DFT results

α-quartz SiO2 in P3221, Al on Si's site next to N on O's site, charge +1, spin 1/2, about C1 symmetry, nucleus: O with 1 Si at 1.59 Å and 1 Al at 1.69 Å, 2.61 Å from the atom with the most spin
functional: HSE
l = 1 component of the spin population in the atom's PAW sphere: 0.009 electrons

m-HfO₂, interstitial W (Wᵢ), charge -3, spin 1/2, about C1 symmetry, nucleus: O with 3 Hf at 2.01 to 2.15 Å, 3.14 Å from the atom with the most spin
functional: HSE
remark: this charge is never the stable one
l = 1 component of the spin population in the atom's PAW sphere: 0.025 electrons